Formula, Symmetry, Case, Theory, Remark, Result
TaMoCN, P-3m1, "B substituting for C, 1 in 8", DFT-r2SCAN, -, density of states N(E) averaged over approximately EF ± 0.4 eV 0.300 states/eV per atom
HfPt2Au, P4/mmm, -, DFT-r2SCAN, -, cell parameter a 3.468 Å; cell parameter along the c axis 5.692 Å; density ρ 18.58 g/cm^3; ⟨dNN⟩ 2.830 Å; minimum nearest-neighbour distance 2.824 Å
Ba2YB2O6Cl, P21/m, "neutral B vacancy (site 1 of 2), 48-atom cell, from the pure elements", DFT-PBEsol, -, defect formation enthalpy ΔHf 9.19 eV
AlB2-type MgB2, P6/mmm, "point defect Y_Mg, 1 in 8", DFT-HSE06, -, density of states N(E) averaged over approximately EF ± 0.4 eV 0.170 states/eV per atom
ScAgZn2, Fm-3m, "point defect Lu_Sc, 1 in 8", SOGGA11, -, ΔE_sub 0.16 eV
NbS, P3m1, "point defect Li_Nb, 1 in 18", PET-OMat-S (machine-learned potential), -, ΔE_sub -0.85 eV
PbCdSTe, Pmm2, "neutral point defect Cd_Te (next to 2 Cd and 4 Pb), 32-atom cell, from the pure elements", r2SCAN+rVV10+SOC, doubtful: it includes the strain energy of another functional's geometry, defect formation enthalpy ΔHf 1.51 eV
Au4Ag(110) surface, C2/m, 6.9 Å film, DFT-HSE06, -, work function 4.96 eV
Sc5As4S(110) surface, I4/m, 12.0 Å film, DFT-r2SCAN, -, ⟨dNN⟩ 2.614 Å; extent of the slab's atomic coordinates along the surface normal 11.12 Å; minimum nearest-neighbour distance 2.522 Å
IrNi3Si2, Pmc21, "Cu substituting for Ni (next to 8 Ni and 5 Si), 1 in 12", DFT-PBEsol, -, density of states N(E) averaged over approximately EF ± 0.4 eV 0.290 states/eV per atom
NiGeO3(11-20) surface, R-3, 4.9 Å film, DFT-PBEsol, -, maximum local spin moment 1.523 Bohr magnetons
Zr2Ti3Al, P-62c, "neutral point defect Ti_Zr, 36-atom cell", SCAN+rVV10, -, density of states N(E) averaged over approximately EF ± 0.4 eV 1.143 states/eV per atom